Task: estimate the r2SCAN+rVV10 result for rhombohedral La1 Si1 Te3 [R-3, #148].
Answer: shear modulus 11 GPa and Young's modulus 29 GPa

Q: What does r2SCAN+rVV10 give for Cs2PbSe2 [P21/c]?
A: The bulk modulus is 13 GPa.